Simulation summary

Y$_{3}$Ru$_{2}$Ge (No. 123) / r2SCAN meta-GGA (remark: metallic, and in good metals electrons carry most of the heat) / bulk over shear modulus: 2.30 / longitudinal sound speed: 4.74 km/s / transverse sound speed: 2.49 km/s / mean sound speed: 2.78 km/s / Debye temperature: 303 K / minimum lattice thermal conductivity: 0.72 W/(m K)